{"compound": "Cu₂Ag", "space_group": "Cmcm, orthorhombic", "method": "MACE-MPA-0 (machine-learned potential)", "remark": "without LO-TO splitting", "highest-frequency Γ mode without LO–TO splitting [cm⁻¹]": 201}
{"compound": "InSn", "space_group": "P4/mmm, tetragonal", "system": "-2% strain applied along the [100] axis", "method": "DFT-HSE06", "remark": "doubtful: the k-mesh, or the interpolation on it, may be too coarse; without LO-TO splitting", "highest-frequency Γ mode without LO–TO splitting [cm⁻¹]": 83}
{"compound": "F", "space_group": "C2/m, monoclinic", "method": "r2SCAN+D3(BJ)", "remark": "without LO-TO splitting", "highest-frequency Γ mode without LO–TO splitting [cm⁻¹]": 1035}
{"compound": "HfThCl8", "space_group": "I-4m2", "system": "+1.5% biaxial strain in the (110) plane", "method": "DFT-PBEsol", "remark": "without LO-TO splitting", "highest-frequency Γ mode without LO–TO splitting [cm⁻¹]": 342}
{"compound": "GeTa₃C₃Sn", "space_group": "Amm2, orthorhombic", "method": "DFT-r2SCAN", "remark": "without LO-TO splitting", "highest-frequency Γ mode without LO–TO splitting [cm⁻¹]": 642}
{"compound": "CrMn₂Pt", "space_group": "P4/mmm, tetragonal", "method": "PET-OMat-S (machine-learned potential)", "remark": "without LO-TO splitting", "highest-frequency Γ mode without LO–TO splitting [cm⁻¹]": 242}
{"compound": "LaPtSbO6", "space_group": "P312", "method": "MACE-MPA-0 (machine-learned potential)", "remark": "without LO-TO splitting", "highest-frequency Γ mode without LO–TO splitting [cm⁻¹]": 626}
{"compound": "NbRh", "space_group": "Pm3̄m, cubic", "system": "lattice fixed to that of MnRh", "method": "DFT-PBEsol", "remark": "without LO-TO splitting", "highest-frequency Γ mode without LO–TO splitting [cm⁻¹]": 176}
{"compound": "Ba₃Zr₂PbO₉", "space_group": "P3̄m1, trigonal", "method": "MACE-MPA-0 (machine-learned potential)", "remark": "without LO-TO splitting", "highest-frequency Γ mode without LO–TO splitting [cm⁻¹]": 725}
{"compound": "Cd₂HfO₄", "space_group": "C2/m, monoclinic", "system": "biaxial ε_∥ = +0.75%, (001) plane", "method": "DFT-r2SCAN", "remark": "without LO-TO splitting", "highest-frequency Γ mode without LO–TO splitting [cm⁻¹]": 678}
{"compound": "BaPdIn", "space_group": "P6̄m2, hexagonal", "method": "PET-MAD-S 1.6 (machine-learned potential)", "remark": "without LO-TO splitting", "highest-frequency Γ mode without LO–TO splitting [cm⁻¹]": 154}
{"compound": "NbIr₃", "space_group": "Pm3̄m, cubic", "system": "at 2 GPa", "method": "DFT-r2SCAN", "remark": "without LO-TO splitting", "highest-frequency Γ mode without LO–TO splitting [cm⁻¹]": 172}
{"compound": "VNi", "space_group": "P2₁/m, monoclinic", "method": "DFT-PBEsol", "remark": "without LO-TO splitting", "highest-frequency Γ mode without LO–TO splitting [cm⁻¹]": 305}
{"compound": "ZnPd₃", "space_group": "I4/mmm, tetragonal", "method": "DFT-HSE06", "remark": "without LO-TO splitting", "highest-frequency Γ mode without LO–TO splitting [cm⁻¹]": 214}
{"compound": "NbCd₂", "space_group": "P6/mmm, hexagonal", "method": "MACE-MPA-0 (machine-learned potential)", "remark": "without LO-TO splitting", "highest-frequency Γ mode without LO–TO splitting [cm⁻¹]": 164}
{"compound": "Ge₂BiSbSe₅", "space_group": "Cm, monoclinic", "system": "ε = +1% along [100], all other strain components zero", "method": "SevenNet-0 (machine-learned potential)", "remark": "without LO-TO splitting", "highest-frequency Γ mode without LO–TO splitting [cm⁻¹]": 177}
{"compound": "CdHgZn2S4", "space_group": "I-4", "method": "DFT (LDA)", "remark": "without LO-TO splitting", "highest-frequency Γ mode without LO–TO splitting [cm⁻¹]": 335}
{"compound": "ZrSn₂S₃Se₃", "space_group": "P3m1, trigonal", "method": "rVV10", "remark": "without LO-TO splitting", "highest-frequency Γ mode without LO–TO splitting [cm⁻¹]": 302}
{"compound": "InSbSe₄", "space_group": "C2/m, monoclinic", "method": "DFT-PBEsol", "remark": "without LO-TO splitting", "highest-frequency Γ mode without LO–TO splitting [cm⁻¹]": 210}
{"compound": "ordered Ba₀.₅Ca₀.₅Eu₂", "space_group": "P4/mmm, tetragonal", "method": "DFT-PBEsol", "remark": "without LO-TO splitting", "highest-frequency Γ mode without LO–TO splitting [cm⁻¹]": 127}
{"compound": "InGa₃N₃As", "space_group": "Cm, monoclinic", "system": "biaxial ε_∥ = +2%, (010) plane", "method": "DFT-PBEsol", "remark": "without LO-TO splitting", "highest-frequency Γ mode without LO–TO splitting [cm⁻¹]": 570}
{"compound": "TaWS₂Se₂", "space_group": "P3m1, trigonal", "method": "rVV10", "remark": "without LO-TO splitting", "highest-frequency Γ mode without LO–TO splitting [cm⁻¹]": 384}
{"compound": "Li3SbTe4", "space_group": "I-42m", "method": "DFT-PBEsol", "remark": "without LO-TO splitting", "highest-frequency Γ mode without LO–TO splitting [cm⁻¹]": 365}
{"compound": "IrCu₂", "space_group": "P3̄m1, trigonal", "method": "BEEF-vdW", "remark": "without LO-TO splitting", "highest-frequency Γ mode without LO–TO splitting [cm⁻¹]": 229}
{"compound": "Nb₂AgC", "space_group": "R3̄m, rhombohedral", "method": "DFT-PBEsol", "remark": "without LO-TO splitting", "highest-frequency Γ mode without LO–TO splitting [cm⁻¹]": 668}
{"compound": "Hf₂Cr₃Pt", "space_group": "R3̄m, rhombohedral", "method": "DFT-HSE06", "remark": "without LO-TO splitting", "highest-frequency Γ mode without LO–TO splitting [cm⁻¹]": 313}
{"compound": "Fr₂MoCuI₆", "space_group": "Fm3̄m, cubic", "system": "at 1.5 GPa", "method": "DFT-PBEsol", "remark": "not the ground state; without LO-TO splitting", "highest-frequency Γ mode without LO–TO splitting [cm⁻¹]": 180}
{"compound": "PbSTe", "space_group": "P6₃mc, hexagonal", "method": "rev-vdW-DF2", "remark": "without LO-TO splitting", "highest-frequency Γ mode without LO–TO splitting [cm⁻¹]": 189}
{"compound": "AgHSe", "space_group": "Aem2, orthorhombic", "method": "PET-OMat-S+D3(BJ) (machine-learned potential)", "remark": "without LO-TO splitting", "highest-frequency Γ mode without LO–TO splitting [cm⁻¹]": 2256}
{"compound": "FeIr2Rh", "space_group": "I-4m2", "system": "at 4 GPa", "method": "DFT-r2SCAN", "remark": "without LO-TO splitting", "highest-frequency Γ mode without LO–TO splitting [cm⁻¹]": 221}
{"compound": "TiMo₅Al₂C₄", "space_group": "P3m1, trigonal", "method": "PET-OMAD-S (machine-learned potential)", "remark": "without LO-TO splitting", "highest-frequency Γ mode without LO–TO splitting [cm⁻¹]": 684}
{"compound": "Hg₅SSeTe₃", "space_group": "R3m, rhombohedral", "system": "+2% strain applied along the [0001] axis", "method": "SevenNet-l3i5 (machine-learned potential)", "remark": "without LO-TO splitting", "highest-frequency Γ mode without LO–TO splitting [cm⁻¹]": 218}